Simulation summary

oxygen vacancy near the Al2O3/In0.5Ga0.5As(110) interface, 0.3 Å into the amorphous Al2O3 from interface 1, the upper (110) face of In0.5Ga0.5As against Al2O3, at a site bonded to 2 Al + 1 Ga, Fermi level at the VBM of In0.5Ga0.5As, against O2 molecules | DFT-r2SCAN (remark: one site in one model; includes a wider rearrangement of the stack; the carrier is trapped on other atoms nearby; not converged with the cell's size; not checked against measurements) | ΔEf, charge state +1: 4.22 eV
non-crystalline In–Ga–Zn oxide with [In]:[Ga]:[Zn] = 1:3:2, Ga atom (bonded to 5 O; to 4 O without the defect; 3.49 Å from the defect) at an O vacancy (charge +2; the missing O was bonded to 2 Ga and 1 Zn; nearest metals Ga at 1.9 Å, Zn at 2.6 Å, Ga at 2.6 Å, Ga at 3.3 Å and Zn at 3.4 Å) | DFT-r2SCAN (remark: not checked against measurements; a learned potential made the glass; without the cell's charged background, about 0.2 eV higher per unit of positive charge; with the core hole its sign may differ) | Ga 1s binding energy shift in the initial-state approximation, relative to the Ga mean in the pristine film: -0.09 eV | initial-state Ga 1s core-level binding energy shift relative to the same atom in the defect-free structure: -0.17 eV